At the DFT-HSE06 level, a Ca substitutional on Nb in layered LiNbO2 (1/8 substitution) shows a calculated maximum bandgap in the neighbourhood of the Fermi energy of 0.531 eV, a calculated occupied-unoccupied gap of 0.531 eV, a M_tot per cell of 3 μB and a maximum local spin moment of 0.440 μB. At the optB88-vdW level, the (11-20) surface of WMoSi2C4 in P3m1 (7.7 Å film) shows an ionization potential of 4.84 eV.